Within r²SCAN+rVV10, Nb3Te4 (P63/m) is found to have a net magnetic moment μ of 0.0 μB/atom.
Within r2SCAN, tetragonal NaNi<sub>4</sub>Cd<sub>8</sub> (I4/mmm) is found to have a net magnetic moment μ of 0.0 μB/atom.
Within r2SCAN, rhombohedral Ni<sub>2</sub>ScSbO<sub>6</sub> (R3) is found to have a net magnetic moment μ of 0.0 μB/atom.
Within r2SCAN, orthorhombic La<sub>3</sub>Cu<sub>4</sub>Si<sub>4</sub> (Immm) is found to have a net magnetic moment μ of 0.0 μB/atom.
rhombohedral Mg<sub>2</sub>InSbO<sub>6</sub> (R3) was studied in r2SCAN, where its net magnetic moment μ equals 0.0 μB/atom.
Within r²SCAN+D4, monoclinic AsSe<sub>2</sub> (C2) is found to have a net magnetic moment μ of 0.0 μB/atom.
Within r2SCAN, monoclinic Mo<sub>2</sub>NiP (C2/m) is found to have a net magnetic moment μ of 0.0 μB/atom.
Within r2SCAN, cementite (Fe3C) (Pnma) is found to have a net magnetic moment μ of 1.7 μB/atom. Experimentally, Fe3C (Pnma) has a saturation moment per atom of 1.2 μB (cementite, 291 K, average per Fe atom at 18 C).
Within r2SCAN, delta′-LiAl3 (Pm-3m) is found to have a net magnetic moment μ of 0.0 μB/atom.
Within r2SCAN, tetragonal Zr<sub>3</sub>Te (I-4) is found to have a net magnetic moment μ of 0.0 μB/atom.
monoclinic Y<sub>2</sub>Mo<sub>3</sub>Si<sub>4</sub> (P2<sub>1</sub>/c) was studied in r2SCAN, where its net magnetic moment μ equals 0.0 μB/atom.
Within r2SCAN, monoclinic Ti<sub>5</sub>VC<sub>3</sub> (C2/m) is found to have a net magnetic moment μ of 0.0 μB/atom.
LaRh6Sb4 (P-6m2) was studied in r²SCAN+rVV10, where its net magnetic moment μ equals 0.0 μB/atom.
Within r2SCAN, Zn3TeS2 (Cc) is found to have a net magnetic moment μ of 0.0 μB/atom.
zinc-blende GaBi was studied in r²SCAN+rVV10, where its net magnetic moment μ equals 0.0 μB/atom.
rhombohedral Y<sub>4</sub>Mg<sub>3</sub>O<sub>9</sub> (R32) was studied in r2SCAN, where its net magnetic moment μ equals 0.0 μB/atom.